Within r²SCAN, Mg2SiSe4 [I-42m] (remark: without LO-TO splitting) is found to have a highest zone-center phonon of 433 cm⁻¹.
LuCaPO [R-3m] was studied in PBEsol (remark: without LO-TO splitting), where its highest zone-center phonon equals 513 cm⁻¹.
Within HSE06, Cu3C [P6322] (remark: without LO-TO splitting) is found to have a highest zone-center phonon of 663 cm⁻¹.
Within MACE-MPA-0 (machine-learned potential), SrCu<sub>2</sub>O<sub>3</sub> (strontium copper oxide) [Pmmn] (remark: without LO-TO splitting) is found to have a highest zone-center phonon of 563 cm⁻¹.
Within r²SCAN, V3Cr [P4/mmm] (remark: without LO-TO splitting) is found to have a highest zone-center phonon of 299 cm⁻¹.
Hf<sub>5</sub>S<sub>3</sub>Se<sub>5</sub>Te<sub>2</sub> [P3m1] was studied in r2SCAN+D3(BJ) (remark: without LO-TO splitting), where its highest zone-center phonon equals 311 cm⁻¹.
Within r²SCAN, SrCr<sub>2</sub>C<sub>2</sub> (strontium chromium carbide) [I4/mmm] (biaxially strained by +1% in the (001) plane) (remark: without LO-TO splitting) is found to have a highest zone-center phonon of 565 cm⁻¹.
Within HSE06+D3, BeS (beryllium sulfide) [P-3m1] ((0001)-plane biaxial strain: -3%, cell clamped out of plane) (remark: without LO-TO splitting) is found to have a highest zone-center phonon of 671 cm⁻¹.
Be<sub>2</sub>Zn<sub>2</sub>Se<sub>3</sub>S [Cm] was studied in r2SCAN+D3(BJ) (remark: without LO-TO splitting), where its highest zone-center phonon equals 536 cm⁻¹.
Within LDA, Mg<sub>3</sub>N<sub>2</sub> (magnesium nitride) [P6<sub>3</sub>/mmc] (biaxially strained by -2.25% in the (0001) plane) (remark: without LO-TO splitting) is found to have a highest zone-center phonon of 727 cm⁻¹.
Within MACE-MPA-0 (machine-learned potential), HfGe2 [Cmcm] (-1% uniaxial strain along [001]) (remark: without LO-TO splitting) is found to have a highest zone-center phonon of 221 cm⁻¹.
Within rVV10, Mg2MnI6 [C2/m] (remark: without LO-TO splitting) is found to have a highest zone-center phonon of 234 cm⁻¹.